First-principles data

HSE06 predicts that Sc incorporated on the Sr sublattice in tetragonal strontium hafnate (1 in 6) (remark: doubtful: the cell's symmetry or starting geometry may have kept it from a lower structure) has a calculated maximum gap around the Fermi energy of 4.164 eV and a calculated energy gap between occupied and unoccupied states of 1.455 eV. When undoped SrHfO3 (cubic perovskite, Pm-3m) is measured, the band gap is 6.1 eV.